Q: What does r2SCAN+rVV10 give for the Lu3Pd2(001) surface (I4/mmm, tetragonal)?
A: The work function is 3.72 eV.

Q: What does r2SCAN give for Nb2AuB3 (Cmcm, orthorhombic)?
A: The bulk modulus is 234 GPa.

Q: What does r2SCAN give for the CdZn(NH2)F3(001) surface (P2_1, monoclinic)?
A: The ionization energy is 6.37 eV.

Q: What does r2SCAN give for the BeCoAlO4(110) surface (P4_122, tetragonal) (non-spin-polarized)?
A: The surface energy is 1.95 J/m².